First-principles data

Compound; Symmetry; Case; Theory; Result; measured
LaAu2; Imma; -; DFT-PBEsol; "lattice constant a 4.647 Å; lattice constant b 7.140 Å; lattice constant c 8.288 Å; density 12.87 g/cm³; mean distance to the nearest neighbour 2.898 Å"; -
wurtzite GaAs; P63mc; -; PET-OMat-S (machine-learned potential); "transverse speed of sound in a polycrystal 2.741 km/s; elastic Debye temperature 314.2 K"; GaAs (F-43m): transverse speed of sound = 3.35 km/s (single crystal, 300 K, piezoelectrically active shear mode), Debye temperature = 344 K (0 K)
In2V2O3S3; C2; NM calculation; PBE+U; theoretical band gap 0.00 eV; -
Sn3S4Se2; P-3m1; -; DFT (LDA); hole mass (harmonic mean over directions) 0.670 m_e; -